DFT results

When SrPdGaSn in R3m is calculated with r2SCAN, the C11 is 109 GPa, the C12 is 51.5 GPa, the C13 is 39.5 GPa, the C33 is 74.5 GPa, the C44 is 28.8 GPa and the C14 is -4.6 GPa.

When Ca2Sc3S6 in C2/m is calculated with r2SCAN, the C11 is 131 GPa, the C12 is 34.8 GPa, the C13 is 38.4 GPa, the C22 is 133 GPa, the C23 is 38.8 GPa and the C33 is 116 GPa.